{"compound": "Ta6 Ti1 W5 (001)", "space_group": "Immm", "system": "20.5 Å thin film", "method": "HISS", "remark": "doubtful: it includes the strain energy of another functional's geometry", "E_surf [J m-2]": 3.35}
{"compound": "Mg1 Mo2 Si2 (100)", "space_group": "P4/mbm", "system": "6.6 Å thin film", "method": "PET-OMAD-S (machine-learned potential)", "E_surf [J m-2]": 2.50}
{"compound": "As1 Cu1 Zn1 (112̄0)", "space_group": "P6₃mc", "system": "8.2 Å thin film", "method": "r²SCAN+SOC", "remark": "doubtful: it includes the strain energy of another functional's geometry", "E_surf [J m-2]": 0.78}
{"compound": "PtSi2", "space_group": "Pnnm", "system": "(001) surface, 12.5 Å film", "method": "HSE12+SOC", "remark": "doubtful: it includes the strain energy of another functional's geometry", "E_surf [J m-2]": 1.50}